Simulation summary

According to r2SCAN+D4, orthorhombic ordered AuTe₀.₅S₀.₅ in Pmn2₁ has a signed distance to the hull of all other phases (positive above) of 33 meV/atom.

At the r2SCAN+rVV10 level, monoclinic S₇Te₂ in C2 shows a signed distance to the hull of all other phases (positive above) of 40 meV/atom.

At the r2SCANh level, monoclinic BaO₆Pb₂Te in C2/m shows a signed distance to the hull of all other phases (positive above) of 35 meV/atom.

At the LAK level, Sr2MgP2 in Ibam shows a signed distance to the hull of all other phases (positive above) of 18 meV/atom.

According to DFT-r2SCAN, cubic Ba₂H₆LiNa in Fm-3m has a signed distance to the hull of all other phases (positive above) of 13 meV/atom.

According to r2SCAN+U, orthorhombic BaMn₃O₄ in Pmn2₁ has a signed distance to the hull of all other phases (positive above) of 51 meV/atom.

At the r2SCAN+U level, CoCrVO5 in C2/c shows a signed distance to the hull of all other phases (positive above) of 49 meV/atom.

According to DFT-r2SCAN, orthorhombic As₂CrFe₄Mn in Amm2 has a signed distance to the hull of all other phases (positive above) of 45 meV/atom and a N(EF) of 0.45 per eV per atom.

At the r2SCAN+rVV10 level, tetragonal La₃Na₅O₇ in I-4m2 shows a signed distance to the hull of all other phases (positive above) of 9 meV/atom.

According to DFT-r2SCAN, triclinic C₃Na₂O₇ in P-1 has a signed distance to the hull of all other phases (positive above) of 40 meV/atom.

According to DFT-r2SCAN, tetragonal B₂Nb₅P in I4/mcm has a signed distance to the hull of all other phases (positive above) of -58 meV/atom and a N(EF) of 0.21 per eV per atom.

At the DFT-r2SCAN level, tetragonal MgSiTh in I4/mmm shows a signed distance to the hull of all other phases (positive above) of -30 meV/atom.